{"compound": "low-density amorphous InGaZnO4 (4.75 g/cm³)", "system": "In atom (with a share of the trapped electrons; neighbours O at 2.14, 2.16 and 2.19 Å; nearest metal Zn at 2.57 Å; 2.28 Å from the defect) at an O vacancy (charge 0; the missing O was bonded to 1 In, 1 Ga and 2 Zn; nearest metals Zn at 2.1 Å, Ga at 2.2 Å, In at 2.3 Å, Zn at 2.4 Å and Zn at 3.0 Å)", "method": "DFT-r2SCAN", "remark": "a learned potential made the glass", "gain of s electrons in the atom's sphere (relative to the same atom without the defect)": 0.21}